First-principles data

Formula & Symmetry & Case & Method & Remark & Result \\
\hline
FeCo3Pt2 & P2/m & - & PET-OMat-S (machine-learned potential) & - & volume 13 Å³ per atom \\
Ir2 La1 Zr2 & I4/mmm & at p = 3 GPa & PET-MAD-S 1.6 (machine-learned potential) & without LO-TO splitting & highest zone-center phonon 230 cm⁻¹ \\